DFT results

Q: What does revPBE give for CoMn3Ni2Pt2 (#12) (remark: doubtful: it includes the strain energy of another functional's geometry)?
A: The formation energy referenced to the Cmmm phases of Co2PtNi and Mn2PtNi is 29.46 meV atom⁻¹.

Task: estimate the revPBE result for Co3MnNi2Pt2 (#12) (remark: doubtful: it includes the strain energy of another functional's geometry).
Answer: formation energy referenced to the Cmmm phases of Co2PtNi and Mn2PtNi -12.70 meV atom⁻¹